r²SCAN+U gives C3Mn2O9 (P1) a mean Bader charge (Mn) of 1.89 e, a mean Bader charge (C) of 2.40 e and a mean Bader charge (O) of -1.22 e. DFT-r2SCAN predicts that AsC2SiTa4 (P-6m2) has a mean Bader charge (Ta) of 1.55 e, a mean Bader charge (Si) of -1.01 e, a mean Bader charge (C) of -1.99 e and a mean Bader charge (As) of -1.20 e. r²SCAN+U+rVV10 gives Cl6Co2Cs (C2/m) a mean Bader charge (Cs) of 0.89 e, a mean Bader charge (Co) of 1.28 e and a mean Bader charge (Cl) of -0.57 e. DFT-r2SCAN gives LaPd2Zn2 (I4/mmm) a mean Bader charge (La) of 1.60 e, a mean Bader charge (Pd) of -0.98 e and a mean Bader charge (Zn) of 0.18 e.